Computed values

| Crystal | Functional | Shortest Rh-Rh distance [Å] |
|---|---|---|
| Σ3 [1-10] symmetric tilt GB with (111) boundary plane in fcc Rh | r²SCAN | 2.68 |